MgNi2 in P63/mmc | DFT-r2SCAN | interband ε2 (3 eV) 8.9 | interband ε2 (5 eV) 5.9
Sc6Rh2Au in Immm | DFT-r2SCAN | interband ε2 (0.5 eV) 56 | interband ε2 (0.75 eV) 54 | interband ε2 (1 eV) 38 | interband ε2 (1.25 eV) 34 | interband ε2 (1.5 eV) 27 | interband ε2 (2 eV) 19